DFT results

When gaseous BH2(OtBu) (name: (tert-butoxy)borane) is calculated with ωB97M-V without VV10//ωB97X-D3(BJ), the dipole moment is 1.96 D.